* cesium iridium telluride (CsIrTe2) (No. 164): PBEsol lowest optical phonon at the zone centre (negative if imaginary) 50.57 cm⁻¹
* Sc3RuAg2 (P4/mmm), +2% uniaxial strain along [001]: PET-OMat-S (machine-learned potential) energy relative to the unstrained cell 1.666 meV/atom, uniaxial stress, positive in tension 1.355 GPa
* SnGe5Si2 (R3m): r2SCAN lattice constant a 4.052 Å, lattice constant c 39.75 Å, density 4.742 g/cm³, mean distance to the nearest neighbour 2.442 Å
* Na-Ni-Pd compound Na4Ni3Pd3 (No. 8): PET-OMat-S (machine-learned potential) bulk modulus 50 GPa
* Cs2Na3LiF6 (C2): r2SCAN electron effective mass 0.53 electron masses
* BaSrSeSO8 (P3m1): LDA (remark: doubtful: it includes the strain energy of another functional's geometry) energy of mixing from BaSrS2O8 and BaSrSe2O8 in the P-3m1 structure 5.254 meV/atom
* Ta-W-Mo-Co compound TaW2MoCo2 (No. 42): SevenNet-l3i5 (machine-learned potential) lowest optical phonon at the zone centre (negative if imaginary) 93.96 cm⁻¹
* Ag-Cu-Zn-Al compound AgCuZnAl (No. 99): PBEsol (remark: without LO-TO splitting) highest zone-center phonon 276 cm⁻¹
* Ca2AuO2Br (No. 166), ε_biax = -3% in the (0001) plane: PBEsol volume 18.6 Å³ per atom
* CaAgSI (No. 166): SCAN hole mass (harmonic mean over directions) 1.275 m_e
* potassium cadmium tin sulfide (K2CdSnS4) (No. 121), biaxially strained by +1.5% in the (110) plane, cell otherwise fixed: PET-MAD-S 1.6 (machine-learned potential) energy relative to the unstrained cell 2.574 meV/atom, mean in-plane stress, positive in tension 1.051 GPa
* cadmium gallate (No. 111), ε_biax = +1.2% in the (001) plane: mBEEF volume 14.6 Å³ per atom
* Al2PBi (No. 122): PBEsol on HSE06 bands + spin-orbit coupling hole mobility at 300 K (along c) 473.3 cm²/(V s), hole mobility at 300 K (along the stress) 473.3 cm²/(V s)
* CsCl-type cobalt monosilicide, uniaxial [001] strain of +0.5%: HSE12s calculated band gap 0.00 eV
* Ti-V compound TiV3 (No. 123): PBEsol (remark: without LO-TO splitting) highest zone-center phonon 263 cm⁻¹
* Mn-Rh compound Mn5Rh (No. 189): LDA (remark: doubtful: it includes the strain energy of another functional's geometry) formation energy -0.05 eV per atom
* ordered Mg0.5Cd0.5Se (No. 115), biaxially strained by -3.6% in the (001) plane, cell otherwise fixed: HSE06 calculated band gap 2.69 eV
* ZrVSe3Te (No. 156): HSE12 calculated band gap 0.00 eV
* La-Zn-Sn compound La2Zn2Sn (No. 71): PBEsol lowest optical phonon at the zone centre (negative if imaginary) 64.95 cm⁻¹, electron-phonon coupling constant λ 0.866, electrons' mean free path at 300 K 2.019 nm
* Mo-Ru-Cu compound Mo3Ru2Cu (No. 123): HSE06 density of states within about 0.2 eV of the Fermi level 0.768 states/eV per atom
* nickel silver telluride (NiAgTe) (No. 216): PBEsol density of states within about 0.2 eV of the Fermi level 0.544 states/eV per atom, mean Fermi velocity 5.689 10⁵ m/s, shear modulus (Hill average) 21.14 GPa, Young's modulus (Hill average) 59.48 GPa, elastic constant C11 140.8 GPa, elastic constant C12 89.23 GPa
* Ta4ZnC2S (No. 187): r2SCAN volume 13.9 Å³ per atom
* Cu2HgGeSe2Te2 (No. 42), ε_biax = -1.6% in the (010) plane: r2SCAN longest distance from Te to its first shell of neighbours 2.786 Å, strain normal to the (010) plane 1.256 %
* iron sulfide (Fe5S4) (No. 87): PBEsol density of states within about 0.4 eV of the Fermi level 0.885 states/eV per atom, spin polarisation near the Fermi level 7.56 %, shear modulus (Hill average) 75.01 GPa, Young's modulus (Hill average) 194.3 GPa, elastic constant C11 218.1 GPa, elastic constant C12 133.7 GPa
* Li5CuO2Te (P4/mmm): PBEsol volume 14.3 Å³ per atom
* HgZn5S6 (P3m1): r2SCAN (remark: without LO-TO splitting) highest zone-center phonon 341 cm⁻¹
* Mg-Zr-Al compound Mg2Zr2Al (No. 139): OFR2 formation energy -0.21 eV per atom
* bismuth selenochloride (No. 11): LDA calculated smallest direct gap 1.272 eV
* L12 VIr3, uniaxial [001] strain of +3%: PBEsol (remark: doubtful) energy relative to the unstrained cell 15.98 meV/atom
* strontium hafnium selenide (Sr2HfSe4) (No. 55): DD-RSH-CAM calculated smallest direct gap 2.224 eV
* LaZnAl (P-6m2): r2SCAN resistivity times mean free path, ρλ (in the basal plane) 20.10 10⁻¹⁶ Ω m², resistivity times mean free path, ρλ (along c) 10.28 10⁻¹⁶ Ω m²
* ordered Sn0.375Si0.125Ge0.5 (No. 6): HSE06 volume 26.8 Å³ per atom